cesium rubidium sodium oxide CsRb6Na5O12 (Pmm2) by MACE-MPA-0 (machine-learned potential) → maximum zone-centre phonon frequency ω_max of the modelled cell 813.5 cm⁻¹
Ga2HfZrP4F2 (Imm2) by r²SCAN+D3(BJ) → maximum zone-centre phonon frequency ω_max of the modelled cell 441.8 cm⁻¹